{"compound": "InGaAlAs3", "space_group": "P3m1", "method": "GGA-PBE", "remark": "doubtful", "modulus of rigidity (Hill average) [GPa]": 30.51, "modulus of elasticity (Hill average) [GPa]": 77.35, "elastic stiffness c11 [GPa]": 100.0, "elastic stiffness c12 [GPa]": 40.41, "elastic stiffness c13 [GPa]": 26.54, "elastic stiffness c33 [GPa]": 112.0}
{"compound": "MgHgSe2", "space_group": "P3m1", "system": "Sb substituting for Se (next to 1 Hg and 3 Mg), 5.56% Sb", "method": "r²SCAN", "unit-cell edge length a [Å]": 4.314, "lattice parameter c [Å]": 7.023, "mean dopant-site bond length (CN = 4) [Å]": 2.768, "lattice volume change on a per-atom basis [%]": 1.344}
{"compound": "tetragonal CuAg (110) surface", "space_group": "P4/nmm, No. 129", "system": "4.0 Å slab", "method": "r²SCAN", "remark": "doubtful: the k-mesh, or the interpolation on it, may be too coarse", "electronic density of states near the Fermi level (within about 0.2 eV) [states/eV per atom]": 0.272}
{"compound": "monoclinic AlHf5N8", "space_group": "Pm, No. 6", "system": "closely spaced dopants", "method": "vdW-DF-C09", "remark": "doubtful", "net μ_spin per cell [μ_B]": 0.494, "maximum site-projected spin moment [μ_B]": 0.077}
{"compound": "L10 CuAu", "space_group": "P4/mmm, No. 123", "system": "substitutional Ag on the Cu site (Ag_Cu), 6.25% Ag doping", "method": "GGA-PBEsol", "electronic density of states near the Fermi level (within about 0.4 eV) [states/eV per atom]": 0.292}
{"compound": "monoclinic W3V2", "space_group": "C2/m, No. 12", "method": "GGA-PBEsol", "heat of formation [eV atom⁻¹]": -0.1}
{"compound": "rhombohedral GaInAl2O6", "space_group": "R3, No. 146", "system": "substitutional Si on the Ga site (Si_Ga), substitution level 1/4", "method": "GGA-PBEsol", "unit-cell edge length a [Å]": 5.023, "lattice parameter c [Å]": 13.45, "mean dopant-site bond length (CN = 6) [Å]": 1.824, "lattice volume change on a per-atom basis [%]": -0.272}
{"compound": "rhombohedral PtNiCo6Si8", "space_group": "R3, No. 146", "method": "LDA", "volume per atom [Å^3/atom]": 11}
{"compound": "rock-salt CaSe", "space_group": "Fm-3m, No. 225", "method": "GGA-PBE", "volume per atom [Å^3/atom]": 26}
{"compound": "1T-TiS2", "space_group": "P-3m1", "system": "Bi substituting for Ti, under +1% of biaxial strain in the (0001) plane, 1 in 9", "method": "r²SCAN", "remark": "doubtful: it includes the strain energy of another functional's geometry", "ΔE_sub [eV]": 5.3}
{"compound": "orthorhombic VW3S8", "space_group": "Pmm2, No. 25", "system": "neutral W interstitial (W_i), 24-atom host supercell, chemical potentials taken from the elemental phases", "method": "PBE+D3(BJ)", "remark": "doubtful: the cells may differ in a second way, such as a distortion that only some of them made, so their differences needn't come from the stated change", "formation energy E_f [eV]": 1.5}
{"compound": "MgO", "space_group": "Fm-3m", "system": "(001) surface, 17.0 Å film", "method": "PW91", "calculated E_g^dir [eV]": 3.634, "experiment": "bulk MgO (Fm-3m): band gap 7.8 eV (direct)"}
{"compound": "tetragonal ZrTi2CN2", "space_group": "I4mm, No. 107", "method": "PET-OMat-S (machine-learned potential)", "heat of formation [eV atom⁻¹]": -1.5}
{"compound": "monoclinic In2Sc3N5 (100) surface", "space_group": "C2/m, No. 12", "system": "4.6 Å slab", "method": "r²SCAN", "workfunction [eV]": 5.1}
{"compound": "Ti2MoAl", "space_group": "Fm-3m", "system": "(110) surface, 4.4 Å film", "method": "GGA-PBEsol", "surface energy per unit area [J/m^2]": 2.3}
{"compound": "monoclinic TaYO4 (100) surface", "space_group": "P21, No. 4", "system": "5.1 Å slab", "method": "HSE06@PBE", "IP [eV]": 7.9}
{"compound": "rhombohedral NbTaNa2O6", "space_group": "R3, No. 146", "method": "MACE-MPA-0 (machine-learned potential)", "modulus of rigidity (Hill average) [GPa]": 57.65, "modulus of elasticity (Hill average) [GPa]": 147.4, "elastic stiffness c11 [GPa]": 208.4, "elastic stiffness c12 [GPa]": 68.80, "elastic stiffness c13 [GPa]": 64.16, "elastic stiffness c33 [GPa]": 186.7}
{"compound": "rhombohedral AlLiS2 (11-20) surface", "space_group": "R3m, No. 160", "system": "5.7 Å slab", "method": "GGA-PBE", "nearest-neighbor distance averaged over all atoms [Å]": 2.227, "slab thickness d between the centres of the outermost atoms [Å]": 4.470, "shortest nearest-neighbor distance [Å]": 2.118}
{"compound": "tetragonal Na2BrCl (110) surface", "space_group": "P4/mmm, No. 123", "system": "11.5 Å slab", "method": "PBE+D3", "remark": "doubtful: it includes the strain energy of another functional's geometry", "surface energy per unit area [J/m^2]": 0.3}
{"compound": "hexagonal close-packed Y (10-10) surface", "system": "15.6 Å slab", "method": "LDA", "remark": "doubtful: it includes the strain energy of another functional's geometry", "surface energy per unit area [J/m^2]": 1.1}
{"compound": "fcc Ru", "system": "neutral N interstitial (N_i), 27 atoms per supercell", "method": "GGA-PBE", "electronic density of states near the Fermi level (within about 0.4 eV) [states/eV per atom]": 0.963}
{"compound": "1T-TiSe2", "system": "ultrathin sheet, number of layers: 1", "method": "PBE+D3(BJ)", "nearest-neighbor distance averaged over all atoms [Å]": 2.549, "z_max − z_min of the atomic positions [Å]": 3.140, "unit-cell edge length a [Å]": 3.479}
{"compound": "tetragonal In4As3Sb", "space_group": "I-42m, No. 121", "method": "r²SCAN", "remark": "doubtful: so small a gap may close between the k-points", "calculated VBM–CBM gap [eV]": 0.0}
{"compound": "orthorhombic Nb2TaC3 (001) surface", "space_group": "Immm, No. 71", "system": "19.0 Å slab", "method": "GGA-PBE", "electronic density of states near the Fermi level (within about 0.2 eV) [states/eV per atom]": 0.392}
{"compound": "monoclinic Ge2STe", "space_group": "Pm, No. 6", "system": "neutral missing Te atom (v_Te), +0.8% biaxial strain in the (001) plane of the ordered structure, 32-atom supercell", "method": "HSE06@PBE", "calculated max. energy gap near E_F [eV]": 0.870, "calculated highest occupied to lowest unoccupied eigenvalue gap [eV]": 0.870}
{"compound": "rhombohedral ZnMgO2", "space_group": "R-3m, No. 166", "system": "neutral Mg on the Zn site (Mg_Zn), +2.4% biaxial strain in the (0001) plane (cubic {111}), 28-atom supercell, referenced to the pure elements", "method": "MACE-MPA-0 (machine-learned potential)", "formation energy E_f [eV]": -2.8}
{"compound": "ZrMoN2", "space_group": "P-6m2", "method": "SevenNet-0 (machine-learned potential)", "lowest zone-center optical phonon frequency (negative if imaginary) [cm^-1]": 127.9}
{"compound": "orthorhombic Zr2PbBaO6", "space_group": "Pmm2, No. 25", "system": "substitutional F on the O site (F_O) (4-fold site), 16.7% F doping", "method": "BLYP", "calculated max. energy gap near E_F [eV]": 2.253, "calculated highest occupied to lowest unoccupied eigenvalue gap [eV]": 0.000}
{"compound": "2H-WS2", "space_group": "P63/mmc", "method": "SevenNet-l3i5 (machine-learned potential)", "remark": "doubtful: it includes the strain energy of another functional's geometry", "heat of formation [eV atom⁻¹]": -0.8, "experiment": "formation enthalpy -259.4 kJ/mol (C7, 298.15 K)"}
{"compound": "monoclinic Se5S", "space_group": "C2, No. 5", "method": "HSE06@PBE", "calculated max. energy gap near E_F [eV]": 1.302, "calculated highest occupied to lowest unoccupied eigenvalue gap [eV]": 1.302}
{"compound": "θ-Al2O3", "system": "neutral missing Al atom (v_Al) (6-fold site), 30 atoms per supercell", "method": "GGA-PBE", "net μ_spin per cell [μ_B]": 3, "maximum site-projected spin moment [μ_B]": 0.312}
{"compound": "beta-Li3Sb", "system": "neutral missing Li atom (v_Li) (next to 8 Li), 32 atoms per supercell", "method": "GGA-PBE", "average outward displacement of the defect's nearest neighbors [Å]": -0.147, "largest displacement of a host atom [Å]": 0.147}